Calculated properties

Q: What does r2SCAN meta-GGA give for one N atom replacing one O atom in a-InGaZnO₄ (at an O site originally bonded to Ga at 1.89 Å, Zn at 2.02 Å, In at 2.18 Å) (remark: a learned potential made the glass; not checked against measurements, and a related check on crystals missed; a single hole may be bound too weakly; one site in one model)?
A: The transition level below conduction band (+1/0) is 1.25 eV, the transition level below conduction band (0/-1) is 0.58 eV, the transition level above valence band (+1/0) is 0.11 eV and the transition level above valence band (0/-1) is 0.78 eV.